DFT results

* Mn3Ta2Si [P6_3/mmc]: r2SCAN, with independent particles extinction coefficient k of the film at 193 nm 2.31, film refractive index at 193 nm 1.72, layer thickness d (OD = 3, λ = 193 nm) 46 nm